At the LDA level, Zn2CdHgS3Se (Amm2) (remark: doubtful: it includes the strain energy of another functional's geometry) shows a formation energy referenced to the Amm2 phases of Cd3HgS3Se and Zn3HgS3Se of 8.111 meV per atom.